{"formula": "Pt2SnSi2", "sg": "P63/mmc", "xc": "r2SCAN", "density of states within about 0.4 eV of the Fermi level [states/eV per atom]": 0.283}
{"formula": "MgAg8In2", "sg": "C2/m", "case": "(100) surface, film thickness 7.2 Å", "xc": "r2SCAN", "surface energy [J/m²]": 0.85}
{"formula": "Ag2SiTe3", "sg": "Imm2", "xc": "PBEsol", "lowest optical phonon at the zone centre (negative if imaginary) [cm⁻¹]": 26.63}
{"formula": "MoPt3Cu2", "sg": "P4/mmm", "case": "(101) surface, film thickness 8.0 Å", "xc": "PBEsol", "work function [eV]": 5.23}
{"formula": "MnS2", "sg": "R-3m", "case": "ultrathin sheet, 4 monolayers", "xc": "r²SCAN+rVV10", "ionization potential [eV]": 5.98}
{"formula": "UO2F2", "sg": "R-3m", "case": "sheet, 2 layers", "xc": "SOGGA", "theoretical smallest direct gap [eV]": 2.370}
{"formula": "Na2CdSiSe4", "sg": "I-42m", "xc": "r2SCAN", "mean electron effective mass [electron masses]": 0.23}
{"formula": "MgP2H10O10", "sg": "P-1", "xc": "HSE06+D3", "lattice constant a [Å]": 5.047, "lattice constant b [Å]": 6.578, "lattice constant c [Å]": 7.025}
{"formula": "In2Ga3As4Sb", "sg": "Imm2", "xc": "B1WC", "theoretical band gap [eV]": 0.56}
{"formula": "MnFe2Pt", "sg": "I4/mmm", "case": "(100) surface, film thickness 5.4 Å", "xc": "PBEsol", "remark": "not the ground state", "net magnetic moment [μB per atom]": 2.40}
{"formula": "TaNb5C6", "sg": "R32", "case": "S-on-C substitution (S_C) (site 3 of 3), 1/12 substitution", "xc": "SevenNet-0 (machine-learned potential)", "substitution energy [eV]": -0.07}
{"formula": "In2Al3P5", "sg": "Cm", "case": "Ga substituting for Al (site 2 of 3), 1 in 9", "xc": "LDA", "remark": "doubtful: it includes the strain energy of another functional's geometry", "substitution energy [eV]": 0.45}